First-principles data

Task: estimate the PBEsol result for Sr₂HfZrO₆ (P4/mmm) (remark: doubtful).
Answer: directional harmonic mean hole mass ⟨1/m_h*⟩⁻¹ 1.223 mₑ